Computed values

Formula	Space group	System	Functional	Remark	Result
Hg$_{4}$Pd$_{5}$Y	Cmmm	(010) surface plane	DFT-r2SCAN	-	surface energy per unit area 0.37 J/m²
CsGa$_{2}$Pt	P-3m1	(0001) surface plane	r2SCAN+rVV10	-	surface energy per unit area 0.17 J/m²
Gd8MnTa7O32	C2	-	DFT-HSE06	-	calculated band gap including spin-orbit coupling 2.17 eV
Fe$_{3}$Ir$_{8}$LiSc$_{4}$	Pm-3m	-	DFT-r2SCAN	-	site magnetic moment (max.) 3.53 Bohr magnetons; J$_{s}$ 0.66 T; magnitude of the spin polarisation P at the Fermi energy 48 %; energy advantage of parallel spin alignment over the best alternative arrangement 87 meV per magnetic atom
Be$_{2}$CuInTe$_{4}$	I-42m	hydrogen interstitial (H$_{\mathrm{i}}$)	r2SCAN, against HSE06's band edges	-	defect donor level below the conduction band edge 1.00 eV; defect acceptor level above the valence band edge 0.56 eV; depth of the defect's deepest level from the nearer band edge 0.56 eV; formation energy of interstitial H⁺ with the Fermi level at the valence band maximum 1.46 eV
ordered GaSe$_{0.75}$S$_{0.25}$	P6$_{3}$mc	(11-20) surface plane	RPBE	-	RPBE adsorption energy of H 0.19 eV
AlPaBr8	P1	-	DFT-r2SCAN	-	total magnetic moment per atom 0.00 μB per atom
Ir$_{5}$Nb$_{3}$	I4/mmm	(101) surface plane, sites: 2	RPA, on RPBE's structures	-	E$_{ads}$^RPA(CO) -1.72 eV
U3(BO3)2Cl12	R-3	-	DFT-HSE06	-	calculated energy gap 2.94 eV
Ba2Sb2O7	Imma	-	DFT-r2SCAN	-	bulk modulus B$_{0}$ 139 GPa
AsCsS$_{2}$Y$_{2}$	P-3m1	-	DFT-r2SCAN	-	total magnetic moment per atom 0.00 μB per atom
BiBO3	P21/c	-	DFT-r2SCAN	with most of the surface rearranged	average surface energy of the equilibrium crystal shape 0.33 J/m²; percentage area of the main crystallographic form in the equilibrium habit 49 %; degree of flatness of the equilibrium particle shape 1.76; elongation of the equilibrium crystal habit 1.24; formation energy at a particle size of 5 nm -1.895 eV atom⁻¹
BeGeAs2	Pca21	(100) surface	DFT-r2SCAN	-	surface energy per unit area 0.96 J/m²
AsEuFRh	P4/nmm	(001) surface plane	DFT-r2SCAN	on the second side of (001), next to As and Eu	ΔE‡_diss(H$_{2}$*, r²SCAN) 1.35 eV; E$_{TS}$ for H$_{2}$ dissociation in r2SCAN 1.24 eV; dissociative chemisorption energy of H$_{2}$ with fragments on neighbouring sites at the r²SCAN level 1.15 eV
Fe$_{11}$Si$_{5}$	Pm-3m	-	DFT-r2SCAN	-	G 106 GPa; Young's modulus 276 GPa
BaI$_{3}$In	Pnma	-	r2SCAN+U ΔSCF, scaled to measurement	-	estimated energy of the first Ce³⁺ 4f–5d absorption band 3.08 eV
Mg20Sb13	R-3m	-	r2SCAN+rVV10	-	V/N 29.4 Å^3/atom
AlCuMg$_{3}$Te$_{5}$	P1	(2-12) surface plane	r2SCAN+rVV10	-	surface energy per unit area 0.49 J/m²
AlCsO$_{4}$Te	Cmc2$_{1}$	(010) surface plane	DFT-r2SCAN	-	ionization potential (IP) 4.61 eV
AgCuS$_{4}$SiZn	P2$_{1}$/c	-	DFT-HSE06	-	V/N 19.9 Å^3/atom
B$_{2}$Mg$_{3}$N$_{4}$	I2$_{1}$3	(100) surface plane	DFT-r2SCAN	-	surface energy per unit area 1.43 J/m²
La2CuAlO6	P21/c	(121) surface	DFT-r2SCAN	-	surface energy per unit area 1.30 J/m²
Be$_{8}$Se$_{9}$	C2/c	-	r2SCAN+rVV10	-	average surface energy of the equilibrium crystal shape 0.36 J/m²; percentage area of the main crystallographic form in the equilibrium habit 65 %; degree of flatness of the equilibrium particle shape 3.75; elongation of the equilibrium crystal habit 1; formation energy at a particle size of 5 nm -0.764 eV atom⁻¹
CuGdHg$_{7}$S$_{8}$Se$_{8}$Zn$_{7}$	Cm	(101) surface plane	DFT-r2SCAN	-	surface energy per unit area 0.37 J/m²
NaHg2GaTe4	I-42m	-	r2SCAN+rVV10	-	ρ 6.10 g cm⁻³; formation energy with respect to competing phases 30 meV/atom; cohesive energy 2.35 eV atom⁻¹
Ge$_{3}$Ni$_{12}$Te$_{2}$	I-4m2	(001) surface plane, treated as non-magnetic	r2SCAN+rVV10	-	surface energy per unit area 0.57 J/m²
GeMoO$_{4}$	P2/c	-	r2SCAN+U	-	total magnetic moment per atom 0.00 μB per atom
BLi$_{2}$O$_{4}$Pr	I-42m	-	DFT-HSE06	4f levels left out	calculated energy gap 5.75 eV
BaSc2HfInCO	P4/nmm	-	DFT-r2SCAN	-	E$_{f}$ -1.35 eV atom⁻¹
LiCaLuMgS4	P2/m	-	DFT-PBEsol	-	G 40 GPa; Young's modulus 98 GPa
CuZrNS	R-3m	-	DFT-r2SCAN	-	calculated energy gap 0.00 eV
Zr2CN	R-3m	-	r2SCAN, for its lowest face	-	γ$_{s}$ 1.60 J/m²; work function Φ 2.75 eV